First-principles data

Task: estimate the WC result for TiNi4Au (space group F-43m, No. 216) (pressurized to 5 GPa).
Answer: electronic density of states near the Fermi level (within about 0.2 eV) 0.640 states/eV per atom

Task: estimate the HSE06 hybrid DFT result for V4N (space group Pm-3m) (-1% biaxial strain in the (110) plane).
Answer: mean atomic volume 11.9 Å^3/atom

Q: What does HSE06 hybrid DFT give for FeTi2Si2 (space group Immm, No. 71) (sheared by +1.5% between the [001] and [010] axes)?
A: The electronic density of states near the Fermi level (within about 0.2 eV) is 0.496 states/eV per atom, the elastic strain energy is 1.159 meV per atom and the τ is 1.840 GPa.

Q: What does MACE-MPA-0 (machine-learned potential) give for Hf2CoCu3Al2 (space group P3m1, No. 156) (uniaxial strain ε = +0.8% along [11-20])?
A: The elastic strain energy is 0.542 meV per atom and the uniaxial tensile stress (negative in compression) is 1.449 GPa.

Task: estimate the GGA-PBEsol result for HfTaZr (space group I4mm, No. 107).
Answer: E_form 0.14 eV/atom

Q: What does optB88-vdW give for NbWS4 (space group R3m, No. 160) (remark: doubtful: it includes the strain energy of another functional's geometry)?
A: The E_form is -1.18 eV/atom.

Task: estimate the PET-OMat-S (machine-learned potential) result for Nb3Co3Cu4 (space group P3m1).
Answer: E_form 0.26 eV/atom

Q: What does mTASK give for WMoO6 (space group R3m) (-1.5% biaxial strain in the (0001) plane, other dimensions held) (remark: doubtful)?
A: The hole effective mass (harmonic mean over directions) is 1.577 m_0.